{"formula": "BaSrTi2O6", "sg": "R3m", "xc": "PET-OMAD-S (machine-learned potential)", "remark": "doubtful: the cell and its end members may not have kept one structure", "energy of mixing from BaTiO3 and SrTiO3 in the R3m structure [meV/atom]": 7.564}